Calculated properties

| Formula | Symmetry | Case | Theory | Remark | Result |
|---|---|---|---|---|---|
| ordered Sn$_{0.375}$Si$_{0.625}$ | P$\bar{4}$3m | under 2 GPa | SevenNet-0 (machine-learned potential) | - | average volume per atom 24.5 A^3/atom |
| PdFe$_{2}$ | C2/m | - | PET-OMat-S (machine-learned potential) | not the ground state; doubtful: it relaxed to a cell whose proportions differ from the given one's by over 8% | average volume per atom 13.2 A^3/atom |
| body-centered cubic W | - | - | DFT (LDA) | - | average DOS within approximately ±0.2 eV of the Fermi level 0.483 states/eV per atom; mean Fermi velocity ⟨v$_{F}$⟩ 8.066 10⁵ m/s |
| InAlPSb | R3m | - | DFT-HSE06 | - | calculated minimum vertical band gap 0.690 eV |